Relaxed structures from a DFT study of these cases:
- N on O's site with added H near the interface of amorphous Al2O3 on amorphous InGaZnO4
- N on O's site near the interface of amorphous Al2O3 on amorphous InGaZnO4

They can include metastable forms and reference structures, such as a clean host or a free molecule. Learned potentials proposed many of the starting structures, and made any amorphous part.

A periodic cell (Al52Ga20HIn20NO157Zn20, charge +2), relaxed in HSE06:
271
Lattice="11 0 0 0 11 0 0 0 25.6374" pbc="T T T"
N 5.388 6.911 0.08
O 0.226 9.92 0.211
Ga 8.343 3.696 0.263
In 2.439 3.77 0.398
O 7.515 9.403 0.354
Zn 6.837 0.214 0.613
Zn 3.613 0.515 0.687
O 8.971 5.305 0.998
Ga 5.666 5.168 1.071
In 10.944 6.108 1.102
In 3.487 7.615 1.052
O 1.355 7.703 1.07
In 9.403 9.058 1.117
O 5.798 3.222 1.174
O 3.689 5.278 1.437
O 3.053 2.188 1.622
O 9.03 2.65 1.608
O 3.313 9.756 1.56
O 0.384 0.935 1.7
Zn 10.925 2.844 1.669
Zn 1.439 9.716 1.794
O 5.537 0.32 2.086
O 0.873 4.437 2.159
H 3.492 5.169 2.384
O 9.698 7.463 2.513
Ga 5.793 2.052 2.558
O 8.857 10.475 2.61
O 6.382 5.599 2.777
Zn 8.464 5.745 2.871
O 4.434 7.694 2.965
Ga 10.423 0.276 3.122
Ga 2.894 1.993 3.428
In 4.368 9.9 3.406
Zn 8.804 2.804 3.54
O 0.457 9.69 3.484
O 1.181 6.699 3.639
O 7.148 1.876 3.779
O 4.639 2.648 3.883
Ga 1.322 4.842 3.94
Ga 10.828 7.912 3.922
O 2.943 0.302 4.069
Zn 5.148 4.665 4.095
O 9.251 4.532 4.208
Zn 3.006 7.089 4.243
In 6.114 7.402 4.311
O 6.18 9.456 4.284
O 10.093 1.5 4.411
O 1.687 2.971 4.351
O 3.27 5.132 4.354
In 7.652 10.895 4.42
Zn 1.696 10.091 5.001
O 7.948 6.935 5.066
O 3.13 8.797 5.083
Ga 5.733 2.309 5.52
O 6.281 4.094 5.526
Zn 0.115 2.731 5.632
O 10.726 8.038 5.706
O 0.871 4.848 5.814
O 8.957 10.143 5.84
In 8.3 5.018 5.957
O 5.079 6.757 6.047
O 6.679 0.867 6.068
In 2.773 3.927 6.251
O 4.125 2.229 6.516
Zn 0.362 6.473 6.695
In 8.795 8.211 6.693
O 1.013 10.65 6.741
In 3.975 8.249 6.942
Zn 2.766 0.839 7.087
O 1.476 2.472 7.142
O 9.732 2.496 7.114
In 9.961 0.382 7.152
O 4.237 10.328 7.334
Zn 5.649 5.354 7.404
O 9.486 6.237 7.36
O 1.873 7.577 7.565
O 7.462 4.462 7.787
O 7.05 8.762 7.801
In 6.421 10.797 7.803
O 3.967 4.442 7.866
Ga 0.946 9.162 7.86
O 10.214 8.91 8.443
O 8.381 0.375 8.539
In 8.044 2.573 8.537
Ga 4.358 2.697 8.49
O 6.036 1.91 8.63
In 0.246 3.038 8.76
Zn 8.599 5.535 9.008
O 3.311 1.141 9.063
O 4.244 8.272 9.05
Ga 3.897 10.164 9.223
O 10.9 0.977 9.279
O 5.902 6.061 9.29
O 2.001 9.696 9.339
O 9.47 3.829 9.624
Zn 2.283 7.528 9.571
In 6.326 8.099 9.645
O 5.659 10.404 9.891
Zn 1.621 0.492 9.986
O 1.624 3.915 9.996
Ga 10.003 7.972 10.07
O 8.339 7.095 10.194
O 4.469 3.417 10.322
Ga 4.705 5.267 10.41
O 0.481 6.951 10.38
In 9.346 0.259 10.514
Zn 6 1.388 10.552
O 7.925 1.798 10.688
O 3.203 6.382 10.793
Ga 2.821 3.018 11.148
O 9.747 9.384 11.28
O 2.078 1.41 11.58
In 1.195 5.354 11.611
In 9.145 3.112 11.697
O 3.412 9.341 11.82
Zn 7.513 6.391 11.976
Ga 4.223 7.503 11.993
O 5.92 8.439 11.972
O 5.416 5.914 12.055
O 5.196 1.234 12.265
O 10.949 3.717 12.291
Zn 5.046 10.324 12.309
O 10.081 1.048 12.446
O 2.812 4.206 12.52
O 8.088 4.671 12.47
Ga 0.878 1.26 12.938
Ga 9.802 8.939 13.085
O 8.299 7.8 13.246
Ga 2.289 9.124 13.289
Zn 4.325 4.858 13.445
O 0.538 8.293 13.413
O 3.237 7.372 13.514
Ga 5.949 2.029 13.694
O 0.608 5.63 13.651
O 7.812 2.216 13.778
Ga 6.679 8.466 13.795
O 1.495 10.765 13.828
O 5.867 3.829 14.034
Al 0.044 4.024 14.088
Al 7.72 4.104 14.095
O 6.253 10.217 14.067
O 0.795 2.412 14.325
O 9.503 10.015 14.547
Al 0.642 7.009 14.648
In 9.291 1.117 14.791
O 9.407 3.865 14.86
O 7.433 5.608 15.081
O 3.065 9.26 15.093
O 5.715 7.633 15.235
O 4.099 5.714 15.336
Al 3.611 7.534 15.319
O 5.323 1.471 15.382
O 10.184 7.282 15.588
Al 1.884 10.47 15.569
Al 6.178 10.952 15.671
O 3.038 3.399 15.777
Al 5.791 5.731 15.841
O 1.953 6.795 15.764
O 0.658 4.264 16.012
Al 8.633 6.527 16.047
Al 9.802 9.023 16.017
Al 1.363 2.52 16.051
Al 2.43 5.055 16.057
O 7.819 0.343 16.225
O 2.198 0.999 16.284
O 8.165 8.287 16.341
O 0.437 9.703 16.345
Al 4.576 2.79 16.383
O 10.48 1.897 16.483
Al 9.787 3.603 16.668
O 5.707 4.139 16.787
O 5.52 9.783 16.802
Al 6.492 8.245 16.927
O 8.051 2.864 17.244
O 8.929 5.191 17.211
O 3.938 7.694 17.277
O 6.633 6.42 17.381
Al 7.253 4.382 17.612
O 2.709 10.198 17.726
Al 7.886 1.203 17.765
O 2.488 5.218 17.83
Al 4.162 9.339 17.825
O 4.254 1.962 17.898
O 1.514 2.593 18.037
Al 2.606 1.071 18.11
Al 0.963 9.608 18.05
Al 2.695 6.892 18.288
O 10.323 3.553 18.49
O 1.346 7.972 18.548
O 10.172 9.124 18.544
O 6.463 0.603 18.644
Al 10.871 1.817 18.634
Al 1.163 4.311 18.662
O 6.71 8.527 18.714
O 0.836 0.215 18.835
O 9.301 0.864 18.759
O 0.141 5.761 18.98
Al 7.2 6.822 19.137
Al 9.451 5.079 19.191
O 7.435 4.785 19.332
O 8.937 6.861 19.303
Al 10.678 7.474 19.266
Al 5.077 1.576 19.435
O 4.537 9.399 19.626
Al 9.485 10.343 19.628
Al 6.369 10.027 19.752
O 3.303 0.941 19.874
O 3.458 6.764 19.892
O 1.958 4.231 20.34
O 0.46 1.937 20.44
O 5.893 2.894 20.445
O 5.956 6.448 20.371
O 7.984 10.201 20.462
Al 0.974 0.21 20.707
Al 4.834 7.815 20.68
Al 6.151 4.693 20.772
O 5.552 0.427 20.869
O 9.712 4.732 20.928
O 2.093 9.749 20.888
Al 3.746 10.544 20.896
Al 2.942 5.539 21.048
O 0.036 7.527 21.005
O 10.432 10.401 21.073
Al 1.325 3.01 21.463
O 6.165 8.853 21.46
Al 6.564 1.744 21.754
O 4.382 4.744 21.787
Al 0.005 5.801 21.755
Al 1.602 8.169 21.762
O 3.659 8.06 22.041
O 1.757 6.301 22.103
Al 7.593 9.662 22.082
O 8.217 2.391 22.198
O 7.153 4.903 22.315
Al 8.849 4.194 22.369
O 1.002 0.472 22.526
O 2.698 2.467 22.527
O 0.42 3.984 22.589
O 3.849 10.902 22.72
Al 10.587 10.268 22.849
Al 4.125 3.41 22.925
O 7.046 0.175 22.974
O 9.024 9.106 22.972
O 5.578 2.415 23.099
O 9.778 5.939 23.085
Al 2.467 0.843 23.305
O 0.7 8.855 23.256
Al 5.372 10.924 23.63
Al 9.307 7.493 23.713
Al 4.112 8.087 23.685
Al 8.62 1.662 23.793
Al 6.661 5.721 23.784
O 9.971 0.543 24.139
O 7.59 7.182 24.134
O 9.291 3.515 24.155
O 5.412 9.212 24.193
Al 0.06 3.939 24.272
O 5.071 6.569 24.254
O 4.077 3.582 24.694
O 2.771 8.175 24.735
O 2.148 0.559 24.972
Al 5.722 2.659 24.993
Al 0.975 8.428 24.994
O 5.161 0.856 25.117
O 6.717 4.503 25.056
Al 6.581 8.256 25.115
O 7.484 1.92 25.158
O 0.998 5.117 25.171
O 10.222 7.681 25.221
O 0.561 2.589 25.32
Al 0.421 0.746 25.47

A periodic cell (Al52Ga20HIn20NO157Zn20, charge +1, net moment 1 μB), relaxed in HSE06:
271
Lattice="11 0 0 0 11 0 0 0 25.6374" pbc="T T T"
O 0.26 9.92 0.217
Ga 8.325 3.735 0.259
O 7.558 9.443 0.264
In 2.468 3.784 0.394
N 5.582 7.062 0.522
Zn 6.84 0.216 0.579
Zn 3.624 0.525 0.676
O 8.994 5.319 1.02
In 3.568 7.641 1.028
Ga 5.728 5.224 1.113
In 10.971 6.131 1.113
O 1.41 7.707 1.079
In 9.405 9.07 1.085
O 5.836 3.253 1.182
O 3.718 5.272 1.423
O 3.069 2.192 1.625
O 9.021 2.679 1.607
Zn 10.918 2.868 1.645
O 3.333 9.778 1.568
O 0.379 0.958 1.697
Zn 1.458 9.667 1.8
O 5.58 0.33 2.098
O 0.88 4.445 2.172
H 3.51 5.187 2.367
O 9.707 7.488 2.514
Ga 5.817 2.069 2.552
O 8.871 10.471 2.616
O 6.412 5.568 2.883
Zn 8.486 5.75 2.885
O 4.403 7.711 3.045
Ga 10.434 0.283 3.113
Ga 2.909 1.994 3.426
In 4.388 9.905 3.411
Zn 8.817 2.811 3.537
O 0.473 9.701 3.491
O 1.162 6.699 3.666
O 7.154 1.896 3.804
O 4.653 2.652 3.887
Ga 1.323 4.841 3.949
Ga 10.823 7.932 3.932
O 2.972 0.311 4.094
Zn 5.137 4.661 4.129
O 9.265 4.531 4.233
Zn 2.979 7.105 4.265
In 6.115 7.391 4.314
O 6.192 9.454 4.304
O 10.099 1.495 4.418
O 1.702 2.968 4.359
O 3.262 5.14 4.402
In 7.659 10.898 4.41
Zn 1.703 10.111 5.003
O 7.954 6.947 5.097
O 3.107 8.803 5.135
Ga 5.747 2.302 5.518
Zn 0.118 2.74 5.629
O 6.27 4.093 5.575
O 10.733 8.05 5.722
O 0.863 4.835 5.826
O 8.954 10.143 5.846
In 8.296 5.024 5.967
O 6.692 0.864 6.077
O 5.103 6.763 6.078
In 2.78 3.924 6.256
O 4.136 2.224 6.524
Zn 0.364 6.469 6.692
In 8.797 8.213 6.7
O 1.014 10.656 6.751
In 3.984 8.246 6.956
In 9.964 0.387 7.141
Zn 2.777 0.836 7.087
O 1.484 2.467 7.147
O 9.741 2.497 7.121
Zn 5.655 5.341 7.408
O 9.495 6.24 7.374
O 4.254 10.329 7.351
O 1.871 7.566 7.582
O 7.478 4.463 7.808
O 7.063 8.77 7.827
In 6.429 10.798 7.811
O 3.966 4.438 7.883
Ga 0.948 9.156 7.853
O 8.392 0.378 8.543
In 8.055 2.573 8.542
Ga 4.365 2.692 8.491
O 10.22 8.914 8.453
O 6.045 1.911 8.638
In 0.258 3.035 8.76
Zn 8.619 5.533 9.018
O 3.316 1.141 9.071
O 4.25 8.274 9.068
Ga 3.904 10.165 9.234
O 10.908 0.982 9.291
O 5.904 6.058 9.296
O 2.005 9.694 9.338
O 9.486 3.824 9.634
Zn 2.283 7.531 9.578
In 6.331 8.092 9.655
O 5.661 10.412 9.913
Zn 1.626 0.489 9.989
O 1.633 3.91 10.002
Ga 10.009 7.973 10.074
O 8.347 7.092 10.203
O 4.478 3.412 10.331
Ga 4.706 5.263 10.412
O 0.483 6.951 10.39
In 9.355 0.258 10.515
Zn 6.005 1.4 10.559
O 7.934 1.795 10.696
O 3.205 6.38 10.797
Ga 2.829 3.012 11.154
O 9.755 9.386 11.285
O 2.086 1.403 11.586
In 1.204 5.353 11.613
In 9.157 3.107 11.703
O 3.419 9.342 11.823
Zn 7.517 6.39 11.982
Ga 4.228 7.503 11.994
O 5.928 8.436 11.973
O 5.419 5.914 12.056
O 5.199 1.238 12.271
O 10.959 3.718 12.294
Zn 5.061 10.325 12.293
O 10.093 1.045 12.456
O 2.822 4.205 12.523
O 8.095 4.668 12.465
Ga 0.892 1.254 12.95
Ga 9.812 8.939 13.089
O 8.307 7.803 13.243
Ga 2.301 9.129 13.298
O 0.549 8.296 13.415
Zn 4.333 4.858 13.451
O 3.246 7.372 13.515
O 0.611 5.635 13.648
Ga 5.958 2.029 13.698
O 7.821 2.216 13.775
Ga 6.689 8.47 13.798
O 1.51 10.766 13.847
O 5.878 3.829 14.03
Al 0.057 4.027 14.092
Al 7.729 4.106 14.092
O 6.266 10.223 14.063
O 0.821 2.423 14.323
O 9.515 10.014 14.549
Al 0.65 7.011 14.649
In 9.297 1.115 14.792
O 9.416 3.865 14.855
O 7.442 5.617 15.066
O 3.084 9.26 15.092
O 5.725 7.637 15.231
O 4.114 5.717 15.335
Al 3.625 7.535 15.322
O 5.333 1.474 15.385
O 10.191 7.283 15.587
Al 1.91 10.469 15.596
Al 6.187 10.952 15.671
O 3.054 3.406 15.777
Al 5.806 5.737 15.842
O 1.965 6.796 15.757
O 0.671 4.271 16.007
Al 8.634 6.531 16.05
Al 9.815 9.025 16.022
Al 1.377 2.526 16.053
Al 2.445 5.06 16.059
O 7.829 0.34 16.22
O 2.217 1.011 16.284
O 8.175 8.294 16.335
Al 4.587 2.792 16.39
O 0.448 9.705 16.351
O 10.489 1.901 16.47
Al 9.786 3.601 16.667
O 5.722 4.143 16.783
O 5.524 9.779 16.791
Al 6.505 8.251 16.932
O 8.055 2.855 17.237
O 8.928 5.186 17.198
O 3.948 7.693 17.273
O 6.649 6.427 17.372
Al 7.264 4.374 17.617
O 2.716 10.197 17.699
Al 7.891 1.195 17.767
O 2.501 5.222 17.829
Al 4.171 9.34 17.826
O 4.269 1.968 17.903
O 1.52 2.605 18.028
Al 2.617 1.078 18.118
Al 0.973 9.615 18.061
Al 2.708 6.895 18.293
O 10.32 3.551 18.483
O 1.36 7.977 18.538
O 6.471 0.583 18.63
Al 10.877 1.822 18.634
Al 1.155 4.323 18.644
O 10.185 9.13 18.551
O 6.728 8.531 18.709
O 0.851 0.233 18.82
O 9.311 0.86 18.753
O 0.129 5.773 18.912
Al 7.206 6.823 19.144
Al 9.456 5.087 19.196
O 7.457 4.788 19.327
O 8.944 6.87 19.31
Al 10.692 7.475 19.264
Al 5.097 1.56 19.442
O 4.542 9.392 19.612
Al 9.483 10.342 19.636
Al 6.372 10.015 19.769
O 3.32 0.932 19.866
O 3.46 6.765 19.896
O 1.912 4.252 20.327
O 0.459 1.947 20.433
O 5.952 2.864 20.425
O 5.952 6.438 20.352
O 7.989 10.203 20.474
Al 0.971 0.226 20.705
Al 4.836 7.811 20.693
Al 6.15 4.676 20.776
O 2.067 9.778 20.844
O 5.56 0.411 20.859
O 9.754 4.74 20.926
Al 3.743 10.521 20.904
Al 2.949 5.52 21.029
O 0.088 7.512 20.993
O 10.434 10.414 21.073
O 6.18 8.842 21.439
Al 1.321 3.018 21.462
O 4.379 4.66 21.67
Al 6.584 1.724 21.77
Al 0.048 5.804 21.778
Al 1.65 8.19 21.755
O 3.619 8.203 21.988
O 1.808 6.303 22.116
Al 7.596 9.652 22.098
O 8.249 2.377 22.206
O 7.184 4.893 22.288
Al 8.862 4.205 22.361
O 1.006 0.492 22.521
O 2.701 2.482 22.511
O 0.44 3.993 22.602
O 3.855 10.94 22.711
Al 4.139 3.418 22.908
Al 10.601 10.268 22.851
O 7.019 0.158 22.969
O 9.046 9.101 22.969
O 5.607 2.453 23.09
O 9.814 5.947 23.089
O 0.735 8.873 23.25
Al 2.474 0.865 23.298
Al 4.152 7.974 23.622
Al 5.358 10.88 23.649
Al 6.61 5.757 23.728
Al 9.312 7.486 23.732
Al 8.663 1.699 23.814
O 5.073 6.517 23.774
O 9.991 0.549 24.153
O 9.307 3.531 24.162
O 7.62 7.166 24.16
O 5.393 9.184 24.201
Al 0.072 3.957 24.283
O 4.073 3.556 24.68
O 2.811 8.128 24.711
O 2.16 0.572 24.966
Al 5.739 2.691 24.98
O 6.714 4.539 25.049
Al 1.028 8.422 24.982
O 5.174 0.867 25.112
Al 6.574 8.226 25.121
O 7.496 1.942 25.15
O 1.011 5.126 25.186
O 10.267 7.682 25.22
O 0.575 2.599 25.321
Al 0.439 0.749 25.475

A periodic cell (Al52Ga20HIn20NO157Zn20, charge +1, net moment 1 μB), relaxed in HSE06:
271
Lattice="11 0 0 0 11 0 0 0 25.6374" pbc="T T T"
O 7.596 9.483 0.199
O 0.278 9.925 0.208
Ga 8.319 3.776 0.311
In 2.569 3.935 0.496
N 5.645 7.114 0.547
Zn 6.963 0.26 0.678
Zn 3.568 0.555 0.686
In 9.419 9.087 1.049
Ga 5.629 5.256 1.136
O 8.976 5.353 1.073
In 3.555 7.495 1.06
O 1.399 7.724 1.109
O 5.847 3.258 1.187
In 10.961 6.144 1.169
O 3.771 5.345 1.391
O 3.068 2.209 1.647
O 9.079 2.698 1.611
Zn 10.986 2.894 1.628
O 3.338 9.824 1.585
O 0.389 0.969 1.716
Zn 1.466 9.661 1.819
O 0.894 4.481 2.196
O 5.817 0.309 2.312
O 9.659 7.549 2.517
O 8.796 10.59 2.454
Ga 5.802 2.124 2.577
O 6.371 5.59 2.894
Zn 8.432 5.816 2.932
Ga 10.364 0.302 3.074
O 4.313 7.714 3.071
Ga 2.848 2.033 3.446
Zn 8.851 2.877 3.524
O 0.403 9.736 3.478
In 4.267 9.887 3.464
O 1.067 6.727 3.693
O 7.164 2.069 3.814
O 4.601 2.683 3.891
Zn 4.981 4.698 4.011
Ga 1.353 4.884 3.973
Ga 10.749 7.986 3.951
O 2.908 0.359 4.137
In 7.377 10.928 4.128
O 9.295 4.572 4.258
Zn 2.888 7.128 4.252
In 6.015 7.353 4.315
O 1.641 3.019 4.365
O 6.024 9.411 4.409
O 10.113 1.469 4.469
O 3.203 5.2 4.594
O 7.898 6.928 5.014
Zn 1.606 10.19 5.027
O 2.966 8.838 5.12
Ga 5.699 2.422 5.514
O 6.166 4.223 5.541
O 8.752 10.084 5.481
Zn 0.134 2.971 5.673
O 10.632 8.133 5.744
O 6.572 0.895 5.939
O 0.849 4.925 5.891
In 8.244 5.031 5.952
O 5.054 6.86 6.138
In 2.781 4.064 6.398
In 9.77 0.553 6.468
O 4.135 2.348 6.595
In 8.656 8.252 6.568
Zn 0.276 6.559 6.721
O 0.819 10.756 6.72
In 3.855 8.314 6.932
O 9.738 2.608 7.028
Zn 2.741 0.958 7.112
O 1.494 2.549 7.189
O 4.147 10.412 7.297
Zn 5.636 5.41 7.382
O 9.391 6.332 7.37
O 1.73 7.716 7.612
In 6.365 10.835 7.665
O 7.434 4.448 7.781
O 7.063 8.839 7.807
Ga 0.819 9.329 7.913
O 3.993 4.518 8.023
O 8.442 0.433 8.132
In 8.087 2.565 8.482
O 6.086 1.898 8.648
Ga 4.42 2.733 8.555
O 10.133 9.079 8.651
In 0.247 3.03 8.811
Zn 8.554 5.526 9.004
O 4.193 8.347 9.029
O 3.335 1.188 9.127
Ga 3.884 10.244 9.188
O 5.923 6.131 9.276
O 1.972 9.791 9.349
O 10.962 1.123 9.588
O 9.431 3.796 9.616
Zn 2.257 7.631 9.578
In 6.292 8.158 9.631
O 5.696 10.395 9.791
O 1.688 3.91 9.994
In 9.369 10.921 9.957
Ga 9.987 7.914 10.14
Zn 1.665 0.526 10.156
O 8.331 7.065 10.224
Ga 4.696 5.307 10.348
O 4.538 3.446 10.371
O 0.496 6.952 10.401
Zn 6.139 1.255 10.549
O 8.09 1.489 10.582
O 3.215 6.444 10.765
Ga 2.882 3.026 11.163
O 9.745 9.38 11.306
In 1.245 5.358 11.577
O 2.19 1.436 11.732
In 9.188 2.857 11.678
Zn 7.534 6.263 11.948
O 3.384 9.376 11.864
O 5.439 5.945 12.021
Ga 4.224 7.529 11.987
O 5.891 8.496 11.958
O 5.279 1.225 12.25
O 10.934 3.746 12.169
O 8.12 4.514 12.398
Zn 5.007 10.342 12.399
O 2.853 4.262 12.494
O 10.15 1.164 12.808
Ga 0.972 1.318 13.087
Ga 9.794 8.911 13.089
O 8.298 7.735 13.214
Ga 2.284 9.13 13.338
Zn 4.363 4.893 13.414
O 0.554 8.272 13.428
O 3.26 7.372 13.524
Ga 5.95 2.048 13.707
O 0.672 5.586 13.678
Ga 6.689 8.436 13.749
O 7.799 2.205 13.835
Al 0.011 4.004 13.913
O 1.517 10.771 13.924
O 5.878 3.851 14.029
Al 7.767 4.065 14.064
O 6.252 10.18 14.085
O 1.009 2.627 14.352
O 9.49 9.925 14.569
Al 0.686 6.976 14.654
In 9.315 1.05 14.773
O 9.487 3.917 14.842
O 7.465 5.574 15.051
O 3.083 9.235 15.137
O 5.739 7.612 15.217
O 4.128 5.696 15.34
Al 3.649 7.51 15.325
O 5.327 1.449 15.389
O 10.224 7.231 15.586
Al 1.912 10.445 15.652
Al 6.197 10.933 15.675
Al 5.824 5.669 15.815
O 1.986 6.77 15.788
O 3.068 3.39 15.855
Al 8.675 6.471 16.019
Al 9.83 8.963 16.021
Al 1.384 2.527 16.115
Al 2.487 5.043 16.109
O 7.846 0.292 16.219
O 2.219 0.992 16.33
O 10.508 1.882 16.407
Al 4.594 2.752 16.423
O 0.701 4.263 16.39
O 8.202 8.216 16.353
O 0.445 9.673 16.394
Al 9.845 3.59 16.665
O 5.741 4.092 16.781
O 5.544 9.763 16.82
Al 6.512 8.203 16.894
O 8.088 2.832 17.195
O 8.923 5.16 17.213
O 3.967 7.674 17.293
O 6.615 6.388 17.364
Al 7.281 4.328 17.605
Al 7.954 1.188 17.728
Al 4.182 9.311 17.833
O 2.726 10.171 17.759
O 4.281 1.929 17.94
O 2.595 5.207 17.876
O 1.52 2.533 18.114
Al 0.965 9.586 18.105
Al 2.626 1.048 18.163
Al 2.707 6.883 18.285
O 10.279 3.491 18.524
Al 1.119 4.321 18.481
O 6.51 0.614 18.592
O 1.363 7.95 18.561
O 10.185 9.09 18.599
Al 10.89 1.804 18.736
O 6.764 8.51 18.684
O 9.318 0.822 18.779
O 0.842 0.191 18.884
O 0.103 5.755 18.858
Al 7.205 6.774 19.091
Al 9.462 5.044 19.211
O 7.419 4.749 19.324
Al 10.682 7.433 19.273
O 8.926 6.823 19.352
Al 5.104 1.531 19.476
Al 6.429 10.082 19.579
O 4.628 9.328 19.653
Al 9.491 10.305 19.669
O 3.361 0.877 19.905
O 3.438 6.745 19.908
O 1.845 4.263 20.293
O 5.964 6.443 20.354
O 0.439 1.905 20.507
O 5.966 2.801 20.47
O 7.958 10.096 20.47
Al 4.751 7.738 20.648
Al 0.965 0.187 20.753
O 5.621 0.294 20.834
Al 6.149 4.635 20.784
O 9.765 4.709 20.942
O 2.072 9.741 20.857
Al 2.923 5.464 21.005
O 0.093 7.473 20.998
Al 3.76 10.466 20.957
O 10.405 10.404 21.128
Al 1.31 3.041 21.451
O 4.377 4.618 21.632
H 6.802 7.64 21.639
O 6.384 8.508 21.711
Al 6.604 1.681 21.821
Al 0.07 5.777 21.795
Al 1.637 8.17 21.772
O 3.692 8.275 21.989
O 1.85 6.312 22.119
Al 7.676 9.704 22.156
O 8.255 2.374 22.258
O 7.176 4.906 22.292
Al 8.866 4.236 22.394
O 2.695 2.483 22.485
O 1.035 0.436 22.551
O 0.48 4.025 22.628
O 3.89 10.974 22.739
Al 4.143 3.394 22.914
Al 10.63 10.262 22.911
O 6.976 0.127 22.969
O 9.086 9.112 23.02
O 5.595 2.395 23.114
O 9.8 5.952 23.071
Al 2.488 0.887 23.307
O 0.749 8.841 23.265
Al 4.164 7.964 23.648
O 5.068 6.498 23.736
Al 6.602 5.745 23.768
Al 9.323 7.475 23.759
Al 5.352 10.905 23.752
Al 8.742 1.782 23.879
O 7.619 7.171 24.144
O 10.015 0.569 24.173
O 9.34 3.57 24.186
O 5.379 9.193 24.218
Al 0.125 3.96 24.319
O 4.076 3.521 24.675
O 2.819 8.084 24.731
O 2.168 0.567 24.963
Al 5.749 2.697 25.015
O 6.723 4.518 25.049
Al 1.048 8.403 25.008
Al 6.592 8.258 25.12
O 5.208 0.865 25.231
O 7.527 1.951 25.172
O 1.009 5.155 25.225
O 10.281 7.67 25.232
O 0.594 2.595 25.328
Al 0.46 0.763 25.497
